crystal & symmetry & theory & result \\
\hline
monoclinic PaRb₄F₁₀ & C2/m, monoclinic & r2SCAN & mh* (∥ b) 6.9 m₀ \\
rhombohedral Pb₃Li₄O₈ & R3̄m, rhombohedral & r2SCAN & hole effective mass in the ab plane 2.0 m₀; mh* along c 5.7 m₀ \\
hexagonal Bi₂Ge₃O₉ & P6₃/m, hexagonal & r2SCAN & hole effective mass in the ab plane 1.7 m₀; mh* along c 1.7 m₀ \\
Sr3SbN & P63/mmc & r2SCAN+rVV10 & hole effective mass in the ab plane 0.61 m₀; mh* along c 0.14 m₀ \\
tetragonal PbRa₂O₄ & I4/mmm, tetragonal & r2SCAN & hole effective mass in the ab plane 2.4 m₀; mh* along c 1.1 m₀ \\
orthorhombic CdH₂SCl₂ & Cmc2₁, orthorhombic & r2SCAN+rVV10 & hole effective mass along the a axis 1.7 m₀; mh* along c 3.2 m₀; mh* (∥ b) 9.7 m₀ \\
La3IO8 & Cmcm & r2SCAN & mh* (∥ b) 1.6 m₀; hole effective mass along the a axis 2.6 m₀; mh* along c 5.9 m₀ \\
triclinic C₄H₁₂BKO₁₂Sr & P1, triclinic & r2SCAN+rVV10 & hole mass along an axis tilted 23° from [101] 6.6 m₀; hole mass along an axis tilted 21° from [11̄1̄] 12 m₀; effective mass of holes at 19° to the b-axis 37 m₀ \\